Calculated properties

crystal & symmetry & system & theory & remark & result \\
\hline
AuAsTe & C2/m & (100) surface, 5.9 Å film & DFT-LDA & doubtful & near-Fermi-level density of states (DOS, window half-width ≈ 0.2 eV) 0.420 states/eV per atom \\
In2AlAs2Sb & Cm & (010) surface, 10.8 Å film & hybrid DFT (HSE06) & - & computed Eg (direct) 1.565 eV \\
HfGe & Fm-3m & Al_Ge defect, 1 in every 16 substituted & DFT (r2SCAN) & - & near-Fermi-level density of states (DOS, window half-width ≈ 0.4 eV) 0.241 states/eV per atom \\
TiTaMo2 & Cmcm & (001) surface, 6.7 Å film & HSE12 & - & WF 4.86 eV \\
Mn8Co & I4/mmm & (101) surface, 6.2 Å film & DFT (PBEsol) & doubtful & computed band-gap energy 0.00 eV \\
Pt9Zn2In & P4/mmm & neutral Zn vacancy, 24-atom cell & DFT (r2SCAN) & - & average displacement of first-nearest-neighbor atoms away from the defect site -0.018 Å; maximum host-atom displacement 0.034 Å \\
In3Al2P5 (010) surface & Cm & slab thickness = 6.1 Å & r²SCAN+D4 & - & ionization potential (IP) 5.65 eV \\
Na2YBiTe4 & P2/m & Mg_Bi defect, 1 in every 4 substituted & hybrid DFT (HSE06) & - & computed maximum bandgap in the neighbourhood of the Fermi energy 2.190 eV; computed energy separation between the highest filled and lowest empty states 0.000 eV \\